At the DFT (r2SCAN) level, tetragonal HgPtW (P4/nmm) (on the lattice of WPtAg) shows a density of states within about 0.2 eV of the Fermi level of 0.465 states/eV per atom.